{"compound": "tetragonal Ga3Co4Ge", "space_group": "P4/mmm", "method": "DFT-r2SCAN", "worst-axis ρ0λ [×10⁻¹⁶ Ω m²]": 30.3, "spin polarization of the current [%]": 22}
{"compound": "tetragonal AlMg3Ba2Ge4", "space_group": "P-4m2", "method": "DFT-r2SCAN", "worst-axis ρ0λ [×10⁻¹⁶ Ω m²]": 337}